Task: estimate the HSE12 result for CuLaS2 (P3m1).
Answer: calculated energy band gap 2.88 eV

Q: What does HSE03 give for the (11-20) surface of Pt2RhRu3 (P3m1) (6.8 Å thick layer)?
A: The calculated energy band gap is 0.00 eV.

Task: estimate the MS1 result for GeSc2Te4 (I-4m2).
Answer: calculated energy band gap 0.49 eV

Q: What does HSE06+D3(BJ) give for S8SiZr3 (P-3m1) (remark: doubtful)?
A: The calculated energy band gap is 0.24 eV.